Computed values

Compound & System & Theory & Remark & ΔH_rxn(298 K) [eV] \\
\hline
reaction 5 TiI4(g) + 29/3 SiH3CH3(g) → Ti5Si3(s) + 20/3 SiI3CH3(g) + 13 H2(g) + 3 CH4(g) & - & ωB97M(2) with measured sublimation enthalpies and rev-vdW-DF2's formation energy of the solid & the same calculation in ωB97M-V missed its lab check & -1.06 \\
reaction TiCpCl3(g) + 3 Al(C2H5)3(g) → TiAl(s) + AlCp(g) + AlCl3(g) + 9 C2H4(g) + 9/2 H2(g) & - & CCSD(T) with measured sublimation enthalpies and rev-vdW-DF2's formation energy of the solid & - & 8.19 \\
reaction Al(CH3)3(g) + 1/3 [CuCl]3(g) → Cu(s) + Al(CH3)2Cl(g) + CH3(g) & - & ωB97M(2) with measured sublimation enthalpies & the same calculation in ωB97M-V missed its lab check & 0.65 \\
reaction MoOF4(g) + 3/16 chd(g) → Mo(s) + 1/8 CF4(g) + CF2O(g) + 3/2 HF(g) & chd: 1,3-cyclohexadiene & CCSD(T) with measured sublimation enthalpies & - & 1.42 \\
reaction 5 MoO2Br2(g) + 18 SiH3N(CH3)2(g) → Mo5Si3(s) + 18 CH3NCH2(g) + 5 SiBr2(g) + 10 SiO(g) + 36 H2(g) & - & ωB97M-V with measured sublimation enthalpies and rev-vdW-DF2's formation energy of the solid & this method missed its lab check & 28.80 \\
reaction Rh(acac)(CO)2(g) + 3 HCOOH(g) → Rh(s) + 10 CO(g) + 13/2 H2(g) & acac: acetylacetonate & CCSD(T) with measured sublimation enthalpies & - & 6.76 \\
TiSi2(s) formation via TiI4(g) + 6 SiHCl3(g) → TiSi2(s) + 4 SiCl3I(g) + 6 HCl(g) & - & CCSD(T) with measured sublimation enthalpies and rev-vdW-DF2's formation energy of the solid & - & 4.34 \\
reaction Ir(acac)(CO)2(g) + 1/2 CH3OH(g) → Ir(s) + Hacac(g) + 1/2 HCHO(g) + 2 CO(g) & Hacac: acetylacetone (enol), acac: acetylacetonate & ωB97M(2) with measured sublimation enthalpies & the same calculation in ωB97M-V missed its lab check & 1.71 \\
W(s) growth from the gas-phase reactants W(C6H6)2 + 6 H2 with 6 C2H4 as the gaseous by-product & - & ωB97M-V with measured sublimation enthalpies & this method missed its lab check & -1.42 \\
reaction Ru(dmbd)(CO)3(g) + 6 AlH3(N(CH3)3)(g) → RuAl6(s) + 6 N(CH3)3(g) + 2 CH3CHCH2(g) + 3 CO(g) + 8 H2(g) & dmbd: 2,3-dimethylbutadiene & ωB97M(2) with measured sublimation enthalpies and rev-vdW-DF2's formation energy of the solid & the same calculation in ωB97M-V missed its lab check & 1.05 \\
reaction Ru(acac)2(CO)2(g) + 2 BH3(g) → Ru(s) + 2 BH2OC(CH3)(CHC(CH3)(O))(g) + 1/3 CHCCHCO(g) + 2/3 HCHO(g) + 1/2 O2(g) & acac: acetylacetonate & ωB97M(2) with measured sublimation enthalpies & the same calculation in ωB97M-V missed its lab check & 0.14 \\
reaction Ni(EtCp)2(g) + 5 H2(g) → Ni(s) + 7 C2H4(g) & - & ωB97M-V with measured sublimation enthalpies & this method missed its lab check & 1.41 \\
reaction NiCp(NO)(g) + 5/2 [AlH(CH3)2]2(g) → NiAl(s) + AlCp(g) + 3 Al(CH3)3(g) + HCHO(g) + 3 H2(g) + 1/2 N2(g) & - & ωB97M(2) with measured sublimation enthalpies and rev-vdW-DF2's formation energy of the solid & the same calculation in ωB97M-V missed its lab check & 0.32 \\
reaction 2 Ni(CO)4(g) + 3/2 [Al(CH3)3]2(g) → Ni2Al3(s) + 9/2 C2H6(g) + 8 CO(g) & - & ωB97M(2) with measured sublimation enthalpies and rev-vdW-DF2's formation energy of the solid & the same calculation in ωB97M-V missed its lab check & 4.11 \\
the reaction CoCp(CO)2(g) + 12 N2O(g) → Co(s) + 7 CO2(g) + 5/2 H2(g) + 12 N2(g) & - & ωB97M-V with measured sublimation enthalpies & this method missed its lab check & -38.27 \\
reaction of one gaseous Pt(CH3)2(CO)2 with one gaseous HCHO to give solid platinum plus 3 gaseous CO and 2 gaseous CH4 & - & ωB97M-V with measured sublimation enthalpies & this method missed its lab check & -1.80 \\
the reaction TaH3Cp2(g) + 2 SiH4(g) → TaSi2(s) + 2 CpH(g) + 9/2 H2(g) & - & ωB97M(2) with measured sublimation enthalpies and rev-vdW-DF2's formation energy of the solid & the same calculation in ωB97M-V missed its lab check & -0.03 \\
balanced reaction MoO2Br2(g) + 5/2 SiH4(g) → MoSi2(s) + 1/2 SiBr4(g) + 3 H2(g) + 2 H2O(g) & - & ωB97M(2) with measured sublimation enthalpies and rev-vdW-DF2's formation energy of the solid & the same calculation in ωB97M-V missed its lab check & -3.29 \\
reaction Ru(Me-amd)2(CO)2(g) + AlH(CH3)2(g) → RuAl(s) + 3 C2H4(g) + 4 HCN(g) + 2 CO(g) + 9/2 H2(g) & Me-amd: N,N'-dimethylacetamidinate & ωB97M-V with measured sublimation enthalpies and rev-vdW-DF2's formation energy of the solid & this method missed its lab check & 6.47 \\